Calculated properties

compound & case & method & remark & largest N–Zr–O bond angle [deg] & θ(O–Zr–O) [deg] \\
\hline
gaseous Zr(NMe2)3(O2CH)⁻ & doublet, anion of: tris(dimethylamido)(formato)zirconium & ωB97X-D3(BJ) & the ion is at best metastable & 150 & 55 \\